DFT results

Experimentally, Tm (P63/mmc) has an ordered moment of 7 μB (hexagonal, for Tm, neutron diffraction).
Q: What does LAK give for hexagonal close-packed thulium (remark: 4f moments left out)?
A: The spin moment of Tm is 0.37 μB.